Crystal, Space group, System, Method, Remark, Result
RuSi, No. 221, Si vacancy defect (VSi), RPBE + transition-state theory with r²SCAN vibrations, the same calculation in r2SCAN missed its lab check on diffusion in compounds, log10(D_defect / cm² s⁻¹) at 300 °C -16.9
the Al adatom on Al-terminated D022 Al3Hf(112), -, top atoms shifted to the lowest form found in the cut's own cell, r²SCAN + transition-state theory with r²SCAN vibrations, this method missed its lab check on pure metals' adatoms; uses lower magnetic states in which it wasn't relaxed, "log10[Dd (cm²/s)] along [11-1] at T = 300 °C -9.6; log10 of the surface mass-transport diffusivity δD (cm³/s) at 100 °C along [11-1], stoichiometric crystal -28.9; log10 of the surface mass-transport diffusivity δD (cm³/s) at 300 °C along [11-1], stoichiometric crystal -21.9; log10 of the surface mass-transport diffusivity δD (cm³/s) at 400 °C along [11-1], stoichiometric crystal -19.9"
Ni5Al3, Cmmm, "Al vacancy, with the a axis shorter than b", r²SCAN + transition-state theory with r²SCAN vibrations, this method missed its lab check on diffusion in compounds, log10 of the defect diffusion coefficient along the b axis in cm²/s at 300 °C -19.6
MoAl5, No. 167, Al vacancy defect (VAl), RPBE + transition-state theory with r²SCAN vibrations, the same calculation in r2SCAN missed its lab check on diffusion in compounds, log10 of the defect diffusion coefficient along the c axis in cm²/s at 300 °C -7.4